Calculated properties

[r2SCAN] tetragonal Ti5B2Sb [No. 140]: magnetization M = 0.30 μ_B/atom